[r2SCAN] low-density amorphous structure of InGaZnO4 at 4.75 grams per cubic centimetre, In atom (with a share of the trapped electrons; neighbours O at 2.13, 2.16, 2.16 and 2.20 Å; nearest metal In at 2.84 Å; 1.89 Å from the defect) at an O vacancy holding one H (charge -1; as H on metal; the missing O was bonded to 3 In; nearest metals In at 1.6 Å, In at 1.9 Å, In at 2.1 Å, Zn at 3.0 Å and Zn at 3.3 Å) (remark: not checked against measurements; a learned potential made the glass; it may ionize in a larger cell; metals trap two of the electrons, and in HSE06 such forms are almost never as stable as charge +1; without the cell's charged background, about 0.2 eV higher per unit of positive charge; with the core hole its sign may differ): initial-state In 1s core-level shift (CLS) from the mean In binding energy in the defect-free film = -0.36 eV, initial-state contribution to the In 1s binding energy shift, referenced to the same atom with no defect present = 0.20 eV